Simulation summary

We ran r²SCAN on La₂Co₃PtAs₄ (space group P4̄m2) (remark: metallic, and in good metals electrons carry most of the heat) and found that its bulk over shear modulus is 1.92, its longitudinal sound speed is 4.89 km/s, its transverse sound speed is 2.71 km/s, its mean sound speed is 3.02 km/s, its Debye temperature is 347 K and its minimum lattice thermal conductivity is 0.85 W/(m K).

We ran r²SCAN on Mg₃Al (space group P6₃/mmc) (remark: metallic, and in good metals electrons carry most of the heat) and found that its bulk over shear modulus is 2.53, its longitudinal sound speed is 6.06 km/s, its transverse sound speed is 3.08 km/s, its mean sound speed is 3.45 km/s, its Debye temperature is 375 K and its minimum lattice thermal conductivity is 0.90 W/(m K).